HISS gives AuAgIn3Sn [Pmm2] (remark: doubtful) a mixing energy relative to AuAgIn4 and AuAgSn4 in the P4/mmm structure of -4.903 meV/atom.